First-principles data

Ti₂CSb [No. 194]; r2SCAN meta-GGA; formation energy -0.77 eV per atom
FeCo₄Ni₇ [No. 123]; r2SCAN meta-GGA; bulk modulus 218 GPa
K3Sc(BO3)2 [P-3m1]; r2SCAN0 (remark: without LO-TO splitting); highest zone-center phonon 1238 cm⁻¹
tristrontium tungstate [No. 14]; Boltzmann equation in r2SCAN; share of the lattice thermal conductivity that is tunnelling between modes at 300 K by the Boltzmann equation in r2SCAN 27.77 %; ratio of the best direction's lattice thermal conductivity to the worst's at 300 K by the Boltzmann equation in r2SCAN 1.17; lattice thermal conductivity in its worst direction at 300 K by the Boltzmann equation in r2SCAN 1.60 W/(m K); mean width of the phonons, as a share of their frequency, in r2SCAN at 300 K 5.1 %; mean lattice thermal conductivity in r2SCAN at 300 K 1.69 W/(m K)
SrCu3Mn4O12 [Im-3]; r2SCAN+U; formation energy -1.71 eV per atom
zinc chromite [No. 227]; r2SCAN meta-GGA; formation energy -2.28 eV per atom; vs experimental value: formation enthalpy = -1548.1 kJ/mol, or -2.2921 eV/atom (298 K)
Cu2O [Pn-3m]; HSE06 hybrid DFT; theoretical least direct gap 2.03 eV; vs experimental value: band gap = 2.2 eV (direct)
ZrTi2 [P6/mmm]; r2SCAN meta-GGA; volume 19.6 Å³ per atom